r²SCAN on r²SCAN+rVV10 geometries run on vitreous TiSi2O6, one N2 molecule, at one cell's bottleneck, in a ring of 2 Ti, 4 Si and 6 O atoms, centred 2.24 Å from the nearest atom of the undisturbed glass, closest contact N to O 2.55 Å (remark: not checked against measurements; a learned potential made the glass; bonds of the glass change) finished: overall permeation barrier along the optimal minimum-energy path (MEP) through the glass, referenced to the isolated gas species = 1.21 eV, overall diffusion barrier along the optimal minimum-energy path (MEP) through the glass, referenced to the lowest-energy site = 1.29 eV
rev-vdW-DF2 on r²SCAN+rVV10 geometries run on vitreous MgAl2O4, one H2 molecule (remark: not checked against measurements; a learned potential made the glass; in some cells a lower path may be missing) finished: median permeation activation energy EP (5 cells, maximum along the most favorable pathway through the glass, measured from the free gas) = 1.83 eV, median of ETS − E_min for diffusion over 5 cells (TS: highest point of the easiest path through the glass, min: lowest-energy site) = 1.71 eV